DFT results

Formula & Case & Functional & Remark & Result \\
\hline
reaction Al(N(CH3)2)(acac)* → Al(acac)* + N(CH3)2* on Al-terminated NiAl(100) & acac: acetylacetonate & RPBE//rev-vdW-DF2 & this method puts whole depositions too far uphill & ΔE_rxn (species adsorbed separately) 0.38 eV \\
the reaction Al(C2H5)(EtCp)* → Al(C2H5)* + (EtCp)* on Al-terminated Ni2Al3(10-11) & - & rev-vdW-DF2 & this method puts whole depositions too far uphill; an adsorbate's ring lies on the surface, and has nearly left its metal & ΔE_rxn (species adsorbed separately) -0.66 eV \\
Si(100)-(2×1):H with one H on each dimer atom & etch step F2(g) → 2 F (together on a further Si), with the surface's Si-Si and Si-H parted, and Si-H formed (the first reaction of F2 near the Si-Si dimer bond of (*Si)2(*SiH)SiF), 1.18 nm² supercell & HSE06-D3(BJ)//r2SCAN+rVV10 & not checked against measurements; other bonds change too & E(product) − E(separated reactants) -7.29 eV \\
reaction Zr(N(CH3)2)2* → Zr(CH3NCH2)(N(CH3)2)* + H* on Al-terminated D023-ZrAl3(110) & - & RPBE//rev-vdW-DF2 & this method puts whole depositions too far uphill & ΔE_rxn (species adsorbed separately) 0.16 eV \\
reaction Rh(acac)(CO)2* + O* → Rh(acac)(CO)* + CO2* on Rh(100) & acac: acetylacetonate & RPBE//rev-vdW-DF2 & this method puts whole depositions too far uphill & ΔE_rxn (species adsorbed separately) 0.55 eV \\
step in which adsorbed CH3 and adsorbed O react to give adsorbed CH2 and adsorbed OH on Ir(100) & - & r2SCAN+rVV10//rev-vdW-DF2 & not checked against measurements & ΔE_rxn (species adsorbed separately) -0.47 eV \\